Calculated properties

crystal & case & method & remark & uncorrected reaction energy for oxygen loss from the stoichiometric interface, referred to O$_{2}$ at 0 K [eV per O removed] \\
\hline
metal-ferroelectric-metal stack of (111)-oriented Pca2_1 Hf$_{0.5}$Zr$_{0.5}$O$_{2}$ and Ir(111) electrodes at zero bias & 6 cation planes thick, ordered alloy, fcc Ir strained to fit the film, abrupt single-domain model, polarization counted from cubic fluorite, with 1 O removed for each outermost cation at its top interface, polarized away from the top interface & r2SCAN+rVV10 & not checked against measurements; includes any change in the interface's reconstruction & 3.49 \\
shorted metal-ferroelectric-metal structure of Pca2_1 HfO$_{2}$(001) with Ti-terminated TiN(111) as top and bottom electrodes & 8 cation planes thick, rock-salt TiN strained to fit the film, abrupt single-domain model, polarization counted from cubic fluorite, with 1/2 O removed for each outermost cation at its top interface, polarized away from the top interface & RPBE on r2SCAN+rVV10 geometries & not checked against measurements; includes any change in the interface's reconstruction & 4.83 \\
ferroelectric Pca2_1 ZrO$_{2}$(001) film sandwiched between Mo(110) electrodes under short-circuit conditions & 8 cation planes thick, bcc Mo strained to fit the film, abrupt single-domain model, polarization counted from cubic fluorite, with 1 O removed for each outermost cation at its top interface, polarized toward the top interface & PBEsol on r2SCAN+rVV10 geometries & not checked against measurements; an energy is sensitive to the k-mesh; includes any change in the interface's reconstruction & 4.46 \\